First-principles data

AgIn6Sn [P4/mmm]
functional: r²SCAN
density: 7.600 g/cm³
mean distance to the nearest neighbour: 3.212 Å
lattice constant a: 4.734 Å
lattice constant c: 8.925 Å
mean distance from the In site to its 12 nearest neighbours: 3.285 Å

C15 HfMo2
functional: r²SCAN
density: 11.44 g/cm³
mean distance to the nearest neighbour: 2.823 Å
lattice constant a: 7.549 Å
mean distance from the Hf site to its 16 nearest neighbours: 3.164 Å
measured: a = 7.562 Å (MgCu2 type); HfMo2 (phase not stated): density 11.5 g/cm³ (approximate)

trigonal Co2IrSi2 (cobalt iridium silicide) [P3m1]
functional: GGA-PBEsol
density: 9.276 g/cm³
mean distance to the nearest neighbour: 2.335 Å
lattice constant a: 3.616 Å
lattice constant c: 11.58 Å
mean distance from the Ir site to its first shell of neighbours: 2.427 Å

cubic V6PdPt intermetallic [Pm-3]
functional: r²SCAN
density: 9.190 g/cm³
mean distance to the nearest neighbour: 2.461 Å
lattice constant a: 4.787 Å
mean distance from the V site to its 14 nearest neighbours: 2.782 Å

tetragonal GdZn2Ge2 (gadolinium zinc germanide) [I4/mmm]
functional: GGA-PBEsol
density: 7.862 g/cm³
mean distance to the nearest neighbour: 2.655 Å
lattice constant a: 4.019 Å
lattice constant c: 11.33 Å
mean distance from the Zn site to its 4 nearest neighbours: 2.547 Å

Co4Cu3 [I4/mmm]
functional: r²SCAN
density: 9.050 g/cm³
mean distance to the nearest neighbour: 2.466 Å
lattice constant a: 2.508 Å
lattice constant c: 24.88 Å
mean distance from the Cu site to its 12 nearest neighbours: 2.529 Å

orthorhombic Cr3BP [Cmcm]
functional: GGA-PBEsol
density: 6.290 g/cm³
mean distance to the nearest neighbour: 2.053 Å
lattice constant a: 3.060 Å
lattice constant b: 9.291 Å
lattice constant c: 7.346 Å
mean distance from the B site to its 6 nearest neighbours: 2.019 Å

cubic NbCr3C4 (niobium chromium carbide) [Pm-3m], -3% biaxial strain in the (001) plane
functional: GGA-PBEsol
density: 7.078 g/cm³
mean distance to the nearest neighbour: 2.029 Å
shortest distance from Cr to its first shell of neighbours: 2.029 Å
longest distance from Cr to its first shell of neighbours: 2.116 Å
strain normal to the (001) plane: 1.168 %

B2 RhIn, -1.5% biaxial strain in the (001) plane
functional: r²SCAN
density: 10.91 g/cm³
mean distance to the nearest neighbour: 2.783 Å
shortest distance from Rh to its first shell of neighbours: 2.783 Å
longest distance from Rh to its first shell of neighbours: 2.783 Å
strain normal to the (001) plane: 3.278 %

cubic BaPdZn3 intermetallic [Pm-3m]
functional: r²SCAN
density: 6.243 g/cm³
mean distance to the nearest neighbour: 2.648 Å
lattice constant a: 4.891 Å
mean distance from the Pd site to its 6 nearest neighbours: 2.446 Å

tetragonal Lu2Pt5Si2 (lutetium platinum silicide) [P4/mmm]
functional: GGA-PBEsol
density: 15.56 g/cm³
mean distance to the nearest neighbour: 2.553 Å
lattice constant a: 4.074 Å
lattice constant c: 8.883 Å
mean distance from the Lu site to its first shell of neighbours: 3.020 Å

trigonal Ta2MoRu8Ni intermetallic [P3m1]
functional: r²SCAN
density: 12.57 g/cm³
mean distance to the nearest neighbour: 2.591 Å
lattice constant a: 5.015 Å
lattice constant c: 8.038 Å
mean distance from the Ru site to its first shell of neighbours: 2.736 Å

monoclinic Al3Cu2Co2 intermetallic [C2/m]
functional: GGA-PBEsol
density: 6.346 g/cm³
mean distance to the nearest neighbour: 2.431 Å
lattice constant a: 8.731 Å
lattice constant b: 2.795 Å
lattice constant c: 7.021 Å
β of the conventional cell: 95.43 °

rhombohedral WTe2F [R-3m]
functional: GGA-PBEsol
density: 8.528 g/cm³
mean distance to the nearest neighbour: 2.450 Å
lattice constant a: 3.506 Å
lattice constant c: 25.14 Å
mean distance from the W site to its 6 nearest neighbours: 2.731 Å

Pr2Zr2O5S2 [I4/mmm]
functional: GGA-PBEsol
density: 5.395 g/cm³
mean distance to the nearest neighbour: 2.269 Å
lattice constant a: 3.965 Å
lattice constant c: 23.83 Å
mean distance from the Zr site to its 5 nearest neighbours: 2.044 Å

tetragonal MnFe4Co2Pd intermetallic [P42/mmc]
functional: r²SCAN
density: 8.389 g/cm³
mean distance to the nearest neighbour: 2.502 Å
lattice constant a: 5.880 Å
lattice constant c: 5.755 Å

HfSb2 [Pnma]
functional: r²SCAN
density: 9.805 g/cm³
mean distance to the nearest neighbour: 2.957 Å
lattice constant a: 7.453 Å
lattice constant b: 4.015 Å
lattice constant c: 9.554 Å
mean distance from the Sb site to its first shell of neighbours: 3.066 Å

Zr4Ti2TaBi [Amm2]
functional: r²SCAN
density: 8.350 g/cm³
mean distance to the nearest neighbour: 2.916 Å
lattice constant a: 4.847 Å
lattice constant b: 6.795 Å
lattice constant c: 10.27 Å
mean distance from the Ta site to its 14 nearest neighbours: 3.228 Å

AuCu3-type uranium trialuminide, +0.75% uniaxial strain along [001]
functional: GGA-PBEsol
remark: not the ground state
density: 7.030 g/cm³
mean distance to the nearest neighbour: 2.977 Å
shortest distance from U to its first shell of neighbours: 2.977 Å
longest distance from U to its first shell of neighbours: 2.991 Å
mean transverse strain: -0.184 %
measured: unstrained UAl3 (Pm-3m): density 6.7 g/cm³ (293 K)

LiCd2GaS4 [I-42m]
functional: HSE
density: 3.905 g/cm³
mean distance to the nearest neighbour: 2.376 Å
lattice constant a: 5.756 Å
lattice constant c: 11.03 Å
mean distance from the S site to its 4 nearest neighbours: 2.462 Å

orthorhombic Mg3As2O8 [Cmce]
functional: r²SCAN
density: 4.186 g/cm³
mean distance to the nearest neighbour: 1.776 Å
lattice constant a: 6.013 Å
lattice constant b: 11.29 Å
lattice constant c: 8.197 Å
mean distance from the As site to its 4 nearest neighbours: 1.707 Å

rhombohedral SbGaO3 [R3m]
functional: HSE
density: 6.256 g/cm³
mean distance to the nearest neighbour: 1.919 Å
lattice constant a: 5.567 Å
lattice constant c: 7.104 Å
mean distance from the Ga site to its 6 nearest neighbours: 2.032 Å

Heusler MnCo2Si [Fm-3m], -2.4% biaxial strain in the (001) plane
functional: GGA-PBEsol
density: 7.922 g/cm³
mean distance to the nearest neighbour: 2.393 Å
shortest distance from Si to its first shell of neighbours: 2.393 Å
longest distance from Si to its first shell of neighbours: 2.393 Å
strain normal to the (001) plane: 2.970 %

orthorhombic Al2GaPAs2 [Imm2]
functional: GGA-PBEsol
density: 3.836 g/cm³
mean distance to the nearest neighbour: 2.397 Å
lattice constant a: 3.960 Å
lattice constant b: 11.88 Å
lattice constant c: 5.603 Å
mean distance from the Al site to its 4 nearest neighbours: 2.430 Å